Formula, Symmetry, System, Functional, Remark, Result
Ag₂GaBO₄, "I4̄, No. 82", -, PBEsol, without LO-TO splitting, highest zone-center phonon frequency 856 cm-1
Sr2GaTaO6, Fm-3m, "P substituting for O, 1 in 18", HSE06, doubtful: the cell's symmetry or starting geometry may have kept it from a lower structure, mean distance from the doped site to its 2 nearest neighbours 2.392 Å; change in volume per atom 7.701 %
Pb3SnS4, P21/m, "(010) surface, 8.3 Å film", r2SCAN+rVV10, -, ionization energy 4.8 eV
AuCu₆Ga, "P6̄m2, No. 187", "neutral copper vacancy (site 2 of 2), 24-site supercell", r2SCAN, -, density of states within about 0.4 eV of the Fermi level 0.273 states/eV per atom
Y₄SnC₂Bi, "P6̄m2, No. 187", -, LDA, -, density of states within about 0.2 eV of the Fermi level 0.367 states/eV per atom
Co₂Ga₂Sn(0001), "P3̄m1, No. 164", 14.6 Å thick film, LDA, doubtful: it includes the strain energy of another functional's geometry, surface energy 1.7 J/m2
BeZnTeS, "Cm, No. 8", -, PBEsol, -, bulk modulus 67 GPa
Hf₃Fe₂Ni, "P4/mmm, No. 123", "neutral nickel-on-iron antisite, 24-site supercell", r2SCAN-L, -, density of states within about 0.4 eV of the Fermi level 0.780 states/eV per atom